Calculated properties

## a bilayer of α-In2Se3 (fourfold side up) on α-In2Se3 (fourfold side down) midway between AbBcA BaCcB and AbBcA CbAaC stacking, at +4% biaxial strain, sites lettered from the bottom, anions in capitals
HSE06-D3(BJ) on r2SCAN+rVV10 geometries results
remark: not checked against measurements; sensitive to the layer spacing, which this method didn't relax
stacking energy with respect to AbBcA BaCcB: 43.55 meV per unit cell

## the reaction SiIOC(CH3)(CHC(CH3)(O))* → SiOC(CH3)(CHC(CH3)(O))* + I* on Co/Si-terminated CoSi(100)
rev-vdW-DF2 results
remark: this method missed its lab check; close to its periodic image, so may depend on the cell's size
activation energy from the adsorbed reactant: 0.72 eV

## an isolated pair of neutral N and Ne atoms, lowest electronic state found, the interaction energy over the bare nuclei's repulsion
scalar-relativistic r2SCAN results
remark: not checked against measurements
screening function χ at an internuclear separation of 0.7 Å: 0.0426
screening function χ at an internuclear separation of 0.8 Å: 0.0287
screening function χ at an internuclear separation of 0.9 Å: 0.0200
screening function χ at an internuclear separation of 1 Å: 0.0146
screening function χ at an internuclear separation of 1.1 Å: 0.0111
screening function χ at an internuclear separation of 1.2 Å: 0.00896

## wurtzite AlN(0001) sandwiched between short-circuited B-terminated ZrB2(0001) electrodes, 8 cation planes thick, AlB2-type ZrB2 strained to fit the film, abrupt single-domain model
PBEsol with a finer k-mesh on r2SCAN+rVV10 geometries results
remark: the same calculation in r2SCAN+rVV10 missed its lab check; includes any change in the interface's bonding
n-type Schottky barrier for P away from the electrode relative to P toward it: -1.39 eV

## clean InN(0001) with a 2×2 In-adatom reconstruction, reaction SiH4(g) → SiH3* + H* (dissociative adsorption; SiH3 goes to the In adatom and H to the In rest atom) at an adatom and the nearest rest atom (bare In and bare In), 1.30 nm² cell
rev-vdW-DF2//r2SCAN+rVV10 results
remark: r2SCAN+rVV10 missed its lab check on barriers; its electronic state is in doubt; other bonds change too
energy of the transition state above the separated reactants: -0.05 eV

## gaseous RuI4, name: ruthenium tetraiodide
ωB97M-V//ωB97X-D3(BJ) results
remark: a ground state's spin is unsure
I 5p AO contribution to the excess-electron MO (optimized anion): 68 %
Ru 4d AO contribution to the excess-electron MO (optimized anion): 29 %
root-mean-square radius of the excess electron's orbital at the optimized anion geometry: 2.5 Å

## ZnCl on Ir(111)
RPBE//rev-vdW-DF2 results
remark: the same calculation in rev-vdW-DF2 missed its lab check
ΔEf (vs. Zn(s), HCl(g), H2(g)): -1.60 eV

## an extra Sn atom in amorphous sp²-bonded BN, mean over cells' lowest sites
r2SCAN+rVV10 on r2SCAN geometries results
remark: not checked against measurements; the glass is a bond-switching model; the guest binds to a flaw of the glass in some cells; an electronic state is unsure; charge or spin leaves the guest in some cells
E(1+/0) - E_VBM: 1.20 eV

## gaseous BF3(NH3), name: amminetrifluoroboron
ωB97M-V//ωB97X-D3(BJ) results
E_cation(relaxed, weakly bound fragments) − E_cation(neutral geometry): -2.40 eV

## atomic Cl adsorbed on AlN(0001), with three F for every four top Al atoms, coverage 1.00 per nm²
r2SCAN+rVV10 results
remark: the slab has an unscreened polarization field; a bond of the surface opens
Q_Bader(adsorbate), net: -0.84 e
adsorbate-induced shift of the vacuum level: -0.45 eV
absolute value of the Hirshfeld magnetic moment on the adsorbate: 0.00 μB

## HZO (P2_1), Zn at the Hf position, an ordered alloy
HSE06 results
remark: the host's gap may be too narrow
E(0/2−) - E_VBM: 1.41 eV
E_CBM - E(0/2−): 4.34 eV

## (101)-oriented α-cristobalite SiO2 with a single-silanol surface concentration of 4.9 × 10¹⁴ cm⁻², C atom (in a molecule with no bond to the surface; bonded to 2 H and 2 C; one of 2 alike) of intact adsorbed (benzene)(1,3-cyclohexadiene)ruthenium, coverage 0.61 per nm²
PBEsol ΔSCF on r2SCAN+rVV10 geometries results
remark: its lab check passed, but had no case like this
binding energy Eb of the carbon 1s level with respect to the vacuum level of the surface without adsorbates (calibrated to one measured line): 290.07 eV

## SiCl3OH* → SiCl3* + OH* step on ruthenium/silicon-terminated CsCl-type RuSi(110)
harmonic transition-state theory on r2SCAN+rVV10//rev-vdW-DF2 results
remark: the same calculation in rev-vdW-DF2 missed its lab check on barriers; DFT didn't follow the whole path
200 °C forward rate constant, log10(k/s⁻¹): 3.6
300 °C forward rate constant, log10(k/s⁻¹): 5.2
400 °C forward rate constant, log10(k/s⁻¹): 6.3
log₁₀(k_−1/s⁻¹), reverse step, per site with θ = 1 for each reacting adsorbate, T = 300 °C: 2.7
log10 of the reactive sticking coefficient at 300 °C: -6.0

## monoclinic hafnium oxide (P2_1/c), vacancy–Zr defect pair (V_O–Zr_Hf), charge 0, on the O site with 4 Hf at 2.14 to 2.25 Å, atom: O with 3 Hf at 2.16 to 2.21 Å and 1 Zr at 2.22 Å, 2.2 Å from the defect
r2SCAN results
remark: the vacancy's electrons may be shared out unevenly
QTAIM atomic charge of O in the ground state: -1.37 e
change in O Bader charge relative to the perfect crystal: -0.02 e

## F/NH-terminated a-Si3N4 (4.3 F/nm², 4.3 NH/nm²), etch step (*N)2SiF2 + COF2(g) → (*N)SiF3 + *N(COF) (COF2 breaking the Si-N back bond; once the site has reacted with 1 HF), at the Si that starts bonded to F at 1.58, F at 1.58, N at 1.72 and N at 1.74 Å, whose 1.72 Å bond breaks, 1.16 nm² cell
r2SCAN+rVV10 results
remark: not checked against measurements; one patch of a glass that a learned potential made; one site of one small amorphous model; the surface is metastable, as it has a lower form
initial-state adsorption energy Ead (negative for binding): -0.47 eV
reaction energy at the most favourable site found (product relative to separated reactants): -1.67 eV

## (10-14) CoCl2, reaction Co* + Cl* + H(Me2amd)(g) → Co(Me2amd)* + HCl(g) (Me2amd = N,N'-dimethylacetamidinate) at a top Co atom (originally bonded to 5 Cl), 1.49 nm² cell
rev-vdW-DF2//r2SCAN+rVV10 results
remark: not checked against measurements; another spin state is close in energy; its electronic state is in doubt
reaction energy of the ligand's uptake: 0.12 eV